{"formula": "LuB₁₂ (lutetium dodecaboride)", "sg": "Fm-3m", "case": "(001) surface, film 3.7 angstroms in thickness", "xc": "DFT-PBEsol", "density of states within about 0.2 eV of the Fermi level [states/eV per atom]": 0.344}
{"formula": "CaTcF₆(110) surface", "sg": "Fm-3m", "case": "film 8.8 angstroms in thickness", "xc": "DFT-PBEsol", "density of states within about 0.2 eV of the Fermi level [states/eV per atom]": 1.911}
{"formula": "YRhAu₂(100) surface", "sg": "I-4m2", "case": "film 10.4 angstroms in thickness", "xc": "DFT-HSE06", "density of states within about 0.2 eV of the Fermi level [states/eV per atom]": 0.335}
{"formula": "TaMo₃Se₈", "sg": "Pm", "case": "2D sheet, layer count 2", "xc": "rVV10", "density of states within about 0.2 eV of the Fermi level [states/eV per atom]": 0.395}
{"formula": "HfSTe", "sg": "P3m1", "case": "sheet, 1 layer", "xc": "DFT (LDA)", "density of states within about 0.2 eV of the Fermi level [states/eV per atom]": 0.210}
{"formula": "V3W", "sg": "Fm-3m", "case": "(110) surface, 8.5 Å film", "xc": "HISS", "density of states within about 0.2 eV of the Fermi level [states/eV per atom]": 0.811}
{"formula": "Zr₃InC", "sg": "C2/m", "xc": "DFT-r2SCAN", "density of states within about 0.2 eV of the Fermi level [states/eV per atom]": 0.406}
{"formula": "YPt₂GaSi(100) surface", "sg": "P4/nmm", "case": "film 8.3 angstroms in thickness", "xc": "BEEF-vdW", "density of states within about 0.2 eV of the Fermi level [states/eV per atom]": 0.493}
{"formula": "CoAl3", "sg": "P42/mnm", "case": "(100) surface, 12.4 Å film", "xc": "DFT-HSE06", "density of states within about 0.2 eV of the Fermi level [states/eV per atom]": 0.336}
{"formula": "Mg₂Au₂Ag(101) surface", "sg": "P4/mbm", "case": "film 11.9 angstroms in thickness", "xc": "PBEsol+D3(BJ)", "density of states within about 0.2 eV of the Fermi level [states/eV per atom]": 0.326}
{"formula": "Mg₆Ir₂Rh", "case": "(0001)-cut slab, thickness ≈ 8 Å, indices referred to the ordered cell, Hg substituted for the outermost Mg", "xc": "DFT-r2SCAN", "density of states within about 0.2 eV of the Fermi level [states/eV per atom]": 0.447}
{"formula": "LaFe₂C₂", "sg": "Fddd", "xc": "optB88-vdW", "density of states within about 0.2 eV of the Fermi level [states/eV per atom]": 0.569}
{"formula": "Sc3Sb2S", "sg": "P-3m1", "case": "(11-20) surface, 5.9 Å film", "xc": "DFT-HSE06", "density of states within about 0.2 eV of the Fermi level [states/eV per atom]": 0.323}
{"formula": "Sr₈Ag(001) surface", "sg": "I4/mmm", "case": "film 6.6 angstroms in thickness", "xc": "DFT-HSE06", "density of states within about 0.2 eV of the Fermi level [states/eV per atom]": 0.935}
{"formula": "HfPd₂Sn", "case": "(110)-cut slab, thickness of about 9 Å, with substitution of the outermost Hf by Mg", "xc": "DFT-HSE06", "density of states within about 0.2 eV of the Fermi level [states/eV per atom]": 0.407}
{"formula": "Ca₄PtAu(001) surface", "sg": "C2/c", "case": "film 5.5 angstroms in thickness", "xc": "WC", "density of states within about 0.2 eV of the Fermi level [states/eV per atom]": 0.560}
{"formula": "Hf2GaN", "sg": "P63/mmc", "case": "(10-10) surface, 5.5 Å film", "xc": "DFT-HSE06", "density of states within about 0.2 eV of the Fermi level [states/eV per atom]": 0.232}
{"formula": "HfTiMnRh", "case": "(110)-cut slab, thickness of about 9 Å, with substitution of the outermost Mn by Co", "xc": "DFT-HSE06", "density of states within about 0.2 eV of the Fermi level [states/eV per atom]": 0.297}
{"formula": "Au₃InAl(010) surface", "sg": "P2₁/m", "case": "film 4.3 angstroms in thickness", "xc": "DFT-r2SCAN", "density of states within about 0.2 eV of the Fermi level [states/eV per atom]": 0.440}
{"formula": "Mn₂Fe₂Co", "sg": "R-3m", "xc": "vdW-DF3-opt1", "density of states within about 0.2 eV of the Fermi level [states/eV per atom]": 1.499}
{"formula": "FeCo₃Pd₂(10-10) surface", "sg": "P-3m1", "case": "film 9.0 angstroms in thickness", "xc": "DFT-PBEsol", "density of states within about 0.2 eV of the Fermi level [states/eV per atom]": 1.080, "spin polarisation near the Fermi level [%]": -67.75, "largest spin moment on one atom [μB]": 2.714}
{"formula": "Ca₂Ag₃In₂(100) surface", "sg": "C2/m", "case": "film 5.1 angstroms in thickness", "xc": "DFT-r2SCAN", "remark": "doubtful", "density of states within about 0.2 eV of the Fermi level [states/eV per atom]": 0.504}
{"formula": "LaFeCoB2", "sg": "I-4m2", "xc": "vdW-DF-C09", "density of states within about 0.2 eV of the Fermi level [states/eV per atom]": 0.433}
{"formula": "Zr₆VGa₂", "case": "(10-10)-cut slab, thickness ≈ 13 Å, indices referred to the ordered cell, In substituted for the outermost Ga", "xc": "DFT-HSE06", "density of states within about 0.2 eV of the Fermi level [states/eV per atom]": 0.782}
{"formula": "IrRh2Pt", "sg": "R-3m", "case": "(11-20) surface, 12.2 Å film", "xc": "DFT-r2SCAN", "density of states within about 0.2 eV of the Fermi level [states/eV per atom]": 1.409}
{"formula": "CuBiO₃(100) surface", "sg": "Pnma", "case": "film 13.2 angstroms in thickness", "xc": "DFT-r2SCAN", "density of states within about 0.2 eV of the Fermi level [states/eV per atom]": 0.307}
{"formula": "CaLaZn", "sg": "I4mm", "xc": "r²SCAN+SOC", "density of states within about 0.2 eV of the Fermi level [states/eV per atom]": 0.851, "mean Fermi velocity [10⁵ m/s]": 2.862}
{"formula": "Ni2Si", "sg": "Pmmn", "case": "(010) surface, 3.8 Å film", "xc": "DFT-r2SCAN", "density of states within about 0.2 eV of the Fermi level [states/eV per atom]": 0.967}
{"formula": "HfZr₃Nb", "case": "(010)-cut slab, thickness ≈ 14 Å, indices referred to the ordered cell, Sc substituted for the outermost Zr", "xc": "HSE03", "density of states within about 0.2 eV of the Fermi level [states/eV per atom]": 1.166}
{"formula": "Ni3Si", "sg": "I4/mmm", "case": "(100) surface, 3.5 Å film", "xc": "r²SCAN+rVV10", "density of states within about 0.2 eV of the Fermi level [states/eV per atom]": 0.860}
{"formula": "Zr₃TaS₈", "sg": "R-3m", "case": "2D sheet, layer count 2", "xc": "HSE12", "density of states within about 0.2 eV of the Fermi level [states/eV per atom]": 0.301}
{"formula": "CrNi4", "sg": "I4/m", "case": "(101) surface, 8.7 Å film", "xc": "r²SCAN+rVV10", "density of states within about 0.2 eV of the Fermi level [states/eV per atom]": 1.382}